DFT results

Q: What does DFT (r2SCAN) give for an In atom (bonded to 5 O; to 4 O without the defect; 3.96 Å from the defect) at an O vacancy holding one H (charge +1; as H on metal; the missing O was bonded to 1 In and 3 Zn; nearest metals Zn at 1.9 Å, Zn at 2.3 Å, In at 2.6 Å, Zn at 2.9 Å and Ga at 3.2 Å) in amorphous InGaZnO₄ cooled from the melt at 270 K/ps (remark: such values missed their lab check, which had only other elements; a learned potential made the glass; includes a lasting rearrangement of the glass)?
A: The QCC C_Q for In-115 is -316 MHz and the ηQ is 0.72.

Q: What does transition-state theory on ωB97M(2)//PBE0-D3(BJ) with Lindemann falloff give for the gas-phase reaction Si(CH3)3(OCH(CH2N(CH3)2)(CH3)) → CH3N(CH3)CH2CHCH2 + Si(CH3)3(OH) (remark: the same calculation in ωB97M-V missed its lab check on main-group rates)?
A: The base-10 logarithm of the reaction rate constant in s⁻¹ at 300 °C in N₂ at 100 Pa is -10.4.